Computed values

tetragonal Au3Ge4La2Zn in P-4m2, #115 | r²SCAN | CIE 1976 lightness: 79 | colour parameter a*: -1 | b* coordinate in CIELAB colour space: 0.00 | CIELAB chroma C*: 1
hexagonal HgSe (mercury(II) selenide) in P63/m, #176 | r2SCAN+rVV10 | CIE 1976 lightness: 57 | colour parameter a*: 0.00 | b* coordinate in CIELAB colour space: -2 | CIELAB chroma C*: 2
tetragonal FeIr2Pt in I-4m2, #119 | r²SCAN | CIE 1976 lightness: 86 | colour parameter a*: -1 | b* coordinate in CIELAB colour space: -1 | CIELAB chroma C*: 2
monoclinic Ni4Sc7Y3 in C2/m, #12 | r²SCAN | CIE 1976 lightness: 77 | colour parameter a*: 0.00 | b* coordinate in CIELAB colour space: 3 | CIELAB chroma C*: 3
Cu2PdAsSe4 in I-4 | r²SCAN | CIE 1976 lightness: 65 | colour parameter a*: -4 | b* coordinate in CIELAB colour space: -2 | CIELAB chroma C*: 4
cubic In7Sn in Fm-3m, #225 | r²SCAN | CIE 1976 lightness: 96 | colour parameter a*: 0.00 | b* coordinate in CIELAB colour space: 0.00 | CIELAB chroma C*: 0.00
tetragonal HfNb2Sn in P4/mmm, #123 | r²SCAN | CIE 1976 lightness: 80 | colour parameter a*: -1 | b* coordinate in CIELAB colour space: 0.00 | CIELAB chroma C*: 1
cubic Cu3Rh in Pm-3m, #221 | r²SCAN | CIE 1976 lightness: 82 | colour parameter a*: 1 | b* coordinate in CIELAB colour space: 5 | CIELAB chroma C*: 5
Ca4YZn5 in P4/mmm | r²SCAN | CIE 1976 lightness: 75 | colour parameter a*: 0.00 | b* coordinate in CIELAB colour space: -6 | CIELAB chroma C*: 6
Ba2Rh3 in P-3m1 | r2SCAN+rVV10 | CIE 1976 lightness: 79 | colour parameter a*: -2 | b* coordinate in CIELAB colour space: 1 | CIELAB chroma C*: 2
L12 Ir3Ti in Pm-3m, #221 | r²SCAN | CIE 1976 lightness: 82 | colour parameter a*: -1 | b* coordinate in CIELAB colour space: -5 | CIELAB chroma C*: 5
Zr4Ni2Al5 in P2/m | r²SCAN | CIE 1976 lightness: 79 | colour parameter a*: 0.00 | b* coordinate in CIELAB colour space: 0.00 | CIELAB chroma C*: 0.00